Task: estimate the transition-state theory on optB88-vdW//r2SCAN+rVV10 (no better than guessing on published processes) result for the initial uptake of TiBr4 with no inhibitor on H-Si(100) (2×1, singly terminated dimer atoms) relative to a-SiO2 at a surface OH coverage of 4.1 nm⁻² (precursor at 10 Pa) (remark: r2SCAN+rVV10 missed its lab check on sticking probabilities; first steps on ideal surfaces, not a film's selectivity; one patch of a glass that a learned potential made; the limits are for a further step that takes 1 s or no time; the reference surface relaxed to a lower form; the slab has a lower form; this approach missed its lab check on selectivity; uptake on SiO2 is rough).
Answer: log10 relative uptake rate (H-terminated Si vs. SiO2, 250 °C, lower limit) -13.3, log10 relative uptake rate (H-terminated Si vs. SiO2, 400 °C, lower limit) -10.2, log10 relative uptake rate (H-terminated Si vs. SiO2, 550 °C, lower limit) -8.3, upper limit of log10 selectivity (ratio of uptake rates) for H-terminated Si over SiO2 at 250 °C -7.9, upper limit of log10 selectivity (ratio of uptake rates) for H-terminated Si over SiO2 at 400 °C -6.1 and upper limit of log10 selectivity (ratio of uptake rates) for H-terminated Si over SiO2 at 550 °C -4.9